## CsCl-type RhAl, (111)-plane biaxial strain: +2%
HSE results
volume per atom: 13.4 Å3/atom